formula  space group  functional  result  expt.
cubic manganese hexafluorozirconate  -  r²SCAN+U  ρ 3.08 g cm⁻³  density = 3.177 g/cm³ (cubic, ordered ReO3 type, X-ray density)
LaBiCu$_2$S$_4$  P2$_1$  PBE  atomic volume 21 Å³ per atom  -
ZnInON  P3m1  HSE06  computed E$_g$ 1.1 eV  -
RbOCN (rubidium cyanate)  P4mm  r2SCAN  E$_f$ -1.1 eV/atom  -